Computed values

non-crystalline SiO₂ with 4.1 surface OH groups per square nanometer, bis(ethylcyclopentadienyl)ruthenium adsorbed on a full inhibitor layer of trimethoxy(phenyl)silane (bound by SiPh(OMe)3 + H* → SiC8H11O2* + CH4O; 2.1 per nm²), less one molecule per cell,, A = 1.45 nm² per cell by ωB97M-V//r²SCAN+rVV10 (remark: not checked against measurements; one patch of a glass that a learned potential made; the reference layer relaxed to a lower form; the slab has a lower form) → adsorption energy for molecular (undissociated) adsorption, negative if favourable -1.10 eV